Simulation summary

Calculations on a vacancy of Si next to interstitial O in diamond cubic Si in Fd-3m (in its lowest form at each charge) with r2SCAN meta-GGA yield a min eig(P_ij), elastic dipole tensor, q = +1, E_F − E_VBM = 0 (positive for expansion) of -11.2 eV, a middle principal elastic dipole moment at charge +1, Fermi level at VBM (sign convention: positive expands the crystal) of -0.8 eV and a maximum principal elastic dipole, charge +1, E_F − E_VBM = 0 (positive for expansion) of 3.2 eV.

Calculations on aqueous [ScF(H2O)5]²⁺ (octahedral, singlet) with B3LYP-D4/C-PCM with 12 explicit outer waters yield a mean bond length ⟨Sc–F⟩ of 1.911 Å, an average Sc–O_w bond distance of 2.169 Å, a H-bond count with outer waters (solute as donor) of 9 and a number of hydrogen bonds accepted from outer-sphere water molecules of 1.

With r²SCAN+rVV10, we obtain for wurtzite ZnO alloyed with Na and In at 4.17% and 4.17% of the cation sites, respectively (no applied stress, one SQS realization with cell contents Zn44Na2In2O48) (remark: the same calculation in HSE06 missed its lab check) a computed band gap (counting any defect levels) of 1.1 eV.

Calculations on AlB2-type VB2 (single-crystalline, specularity parameter p = 0, average over crystal orientations) with PBEsol + a Boltzmann size-effect model (remark: not checked against measurements; its bulk resistivity comes from a calculation that missed its lab check) yield a 295 K resistivity of a square nanowire, 5 nm × 5 nm cross-section of 21.2 micro-ohm cm, a 295 K resistivity of a square nanowire, 10 nm × 10 nm cross-section of 14.1 micro-ohm cm, a 295 K resistivity of a square nanowire, 20 nm × 20 nm cross-section of 10.6 micro-ohm cm and a 295 K resistivity of a square nanowire, 50 nm × 50 nm cross-section of 8.52 micro-ohm cm.

Calculations on the gas-phase dissociative ionization e⁻ + GeH2FCl → GeH2Cl⁺ + F + 2 e⁻ with PBE0-D3(BJ)//ωB97X-D3(BJ) (remark: not checked against measurements) yield a thermodynamic threshold energy at 0 K of 13.23 eV.

With PBE0-D3(BJ) on r²SCAN+rVV10 geometries, we obtain for the reaction Al-O + HF → Al-F + H-O of one molecule with one Al-O bond in non-crystalline Al2SiO5 (representative scissile bond of 1.75 Å, attacked Al center 4-fold coordinated by O, departing O 3-fold by Al, angled 93° and 146° from that bond) (remark: a learned potential made the glass) a computed E_g (Γ point, unreacted cell without the molecule) of 6.51 eV, a computed Γ-point electronic gap of the cell in the initial state (molecule in place, not yet reacted) of 6.57 eV and a computed HOMO–LUMO gap of the product cell at Γ of 6.59 eV.

With r2SCAN meta-GGA, we obtain for diffusion of interstitial Zr in polar orthorhombic HfO2 in No. 29 (path: the lowest for long-range travel along one line, charge +4) (remark: depends on the cell's size; a rival form or path lies close; it may have changed its form; not checked against measurements) an activation energy for migration under +2% biaxial strain in the (001) plane of 2.909 eV.

With r²SCAN+rVV10, we obtain for the reaction SiH2Cl2 → SiH2Cl* + Cl* (dissociative adsorption) on clean Ru(0001) (surface cell area 1.01 nm²) (remark: other bonds change too) a zero-point vibrational energy (ZPVE) correction to the reaction energy of the product relative to the separated reactants of -0.14 eV.

Calculations on a vacancy of Mg in MgO in Fm-3m (in its lowest form at each charge) with HSEsol (remark: the supercell may bias an open shell's anisotropy; not checked against measurements) yield a lowest (most negative or least positive) strain derivative of the formation energy among defect orientations, (001) biaxial tension, q = 0 of -64 meV/%, a maximum dE_f/dε over defect orientations for biaxial tensile strain in the (001) plane, charge state 0 of -10 meV/%, a minimum ∂E_form/∂ε over orientations, uniaxial tension along [110] with lateral relaxation, charge state 0 of -30 meV/% and a highest slope of formation energy vs. tensile strain among defect orientations, uniaxial stress along [110], charge 0 of -5 meV/%.

With r²SCAN-D4//ωB97X-D3(BJ), we obtain for the DEA reaction of an isolated As(SH) molecule yielding As⁻ and neutral SH (remark: not checked against measurements) a thermodynamic threshold energy at 0 K of 1.76 eV.

With ωB97M-V/SMD//B3LYP-D4, we obtain for the second intermediate in the aqueous cleavage of the Ga-O bond of [Ga(OH)3-OSi(OH)3]⁻ (a cluster model of a silicate of Ga) by HF2⁻ (3 further explicit waters, etchant at 1 mol/L, a path on which the metal first binds the new group; at this point: with the bond whole and a new group other than water on the metal) (remark: continuum solvation is poor at so high a charge) a Wiberg bond index of the Ga–O bond to the leaving group of 0.52, an IAO partial charge of the central Ga of 1.31 e and a leaving O atom charge (IAO) of -1.02 e.

Calculations on CH3O/PtSi(011), Si-terminated, axes b < a < c with r²SCAN+rVV10//rev-vdW-DF2 (remark: the same calculation in rev-vdW-DF2 missed its lab check) yield a formation energy referenced to gas-phase CH4, H2O and H2 of -0.58 eV.

With r2SCAN meta-GGA, we obtain for a Ga atom (bonded to 4 O at 1.80 to 1.93 Å) in amorphous InGaZnO4 with a low mass density of 4.75 g cm⁻³ (defect-free, melt-quenched sample 4) (remark: such values missed their lab check; a learned potential made the glass) a C_Q(⁷¹Ga) of 18.4 MHz and a quadrupolar asymmetry parameter η_Q of 0.44.

Calculations on H interstitial at the As-core 30° Shockley partial dislocation in cubic gallium arsenide GaAs in No. 216 (Burgers vector 1/6⟨112⟩, line along ⟨110⟩, glide plane (111), core structure: glide set, with its core atoms paired along the line, one defect per 16.0 Å of line) with HSE06 on r²SCAN geometries (remark: not checked against measurements) yield a thermodynamically stable defect charge state at the core, midgap Fermi level of -1 e, an equilibrium charge state q in the bulk for E_F = E_VBM + E_g/2 of 1 e and a Fermi level above the bulk VBM at which the defect in the bulk changes between charge states +1 and -1 of 0.91 eV.

With HSE06-D3(BJ)//r²SCAN+rVV10, we obtain for the reaction Hf* + F* + Htfac(g) → Hf(tfac)* + HF(g) (tfac = trifluoroacetylacetonate) at a top Hf atom (originally bonded to 6 F) on HfF4(100) (1.52 nm² cell) (remark: not checked against measurements) an energy change on ligand uptake of -0.91 eV.

With r²SCAN on r²SCAN+rVV10 geometries, we obtain for a surface O atom (bonded to Si, and to B of the adsorbate; 2.3 Å below the adsorbate-free surface's top heavy atom) beside reacted BF3 (split into BF2 (on O) and F (on Si)) on amorphous SiO2 with a surface OH density of 4.1 nm⁻² (θ = 0.69 nm⁻²) (remark: one small patch, and a learned potential made the glass; the surface is metastable, as it has a lower form; other products may be lower) an atoms-in-molecules (AIM) charge on O in the ground state of -1.61 e and an O Bader charge (core-hole state, incl. hole charge) of -0.89 e.